First-principles data

According to LAK on r²SCAN geometries, an O atom (bonded to 3 Ga at 1.83 to 1.93 Å) in underdense amorphous InGaZnO₄ of density 4.75 g/cm³ (pristine, quenched model 3) (remark: such values missed their lab check; a learned potential made the glass) has an electric quadrupole coupling constant C_Q of the O-17 nucleus of 4.52 MHz.